Calculated properties

When thermal ALD of Rh on Rh(111) from RhH(CO)4, then HCHO (doses: 10 Pa for 2 s then 100 Pa for 10 s, with 5 s purges) is calculated with a mean-field microkinetic model on RPBE//rev-vdW-DF2 (worse than guessing on published processes) (remark: this model missed its lab check; the model has no sink for the precursor's carbon, so any that stays limits growth; unlimited, CVD-like growth from an endless supply of gas, with solid C favoured), the net number of Rh atoms deposited per unit area per cycle at 100 °C is 3200 atoms/nm² and the net number of Rh atoms deposited per unit area per cycle at 300 °C is 150000 atoms/nm².